DFT results

PBEsol+SOC run on FeOs2RuAl8 in Pm, monoclinic (remark: doubtful: it includes the strain energy of another functional's geometry) finished: mixing enthalpy with respect to Pmc21 OsRuAl4 and Pmc21 FeOsAl4 = -1.231 meV atom⁻¹